Computed values

optB88-vdW//rev-vdW-DF2 predicts that AlH2(acac) adsorbed on Al-terminated NiAl(100) (acac: acetylacetonate) (remark: the same calculation in rev-vdW-DF2 missed its lab check; a bond is so stretched that an adsorbate may be little more than its pieces) has an adsorption energy (negative if bound) of -3.78 eV and a formation energy (against Al(s), CH4(g), H2O(g) and H2(g)) of 0.11 eV.
harmonic transition-state theory on r2SCAN+rVV10//rev-vdW-DF2 predicts that the reaction Ru(chd)(CO)3* → Ru(chd)(CO)2* + CO* on Al-terminated RuAl(100) precovered with 1.2 chd per nm² (1.61 nm² cell, chd: 1,3-cyclohexadiene) (remark: the same calculation in rev-vdW-DF2 missed its lab check on clean surfaces' barriers; the saddle has no imaginary mode on a rigid slab; DFT didn't follow the whole path; may be too fast, as any rise to the separated fragments isn't counted) has a log10 of the forward rate constant in s⁻¹ (200 °C) of 3.3, a log10 of the forward rate constant in s⁻¹ (300 °C) of 4.9 and a log10 of the forward rate constant in s⁻¹ (400 °C) of 6.0.
HSE06 on r2SCAN geometries predicts that an O atom (bonded to 3 Ga; to 3 Ga and 1 Zn without the defect; 3.69 Å from the defect) at interstitial H (charge -1; as H on metal; nearest metals Ga at 1.9 Å, In at 1.9 Å, Ga at 3.0 Å, Ga at 3.2 Å and Ga at 3.3 Å) in amorphous In-Ga-Zn oxide (In:Ga:Zn = 2:3:1) (remark: such values missed their lab check; a learned potential made the glass; usually not the lowest form at this charge) has a quadrupole coupling C_Q of ¹⁷O of 4.66 MHz.
r2SCAN predicts that Mn_Ta in ferroelectric lithium tantalate has a Bader charge of the Mn atom (defect charge +2) of 2.16 e, a Bader charge of the Mn atom (defect charge -1) of 2.04 e, a Bader charge of the Mn atom (defect charge -2) of 1.87 e and a Bader charge of the Mn atom (defect charge -3) of 1.59 e.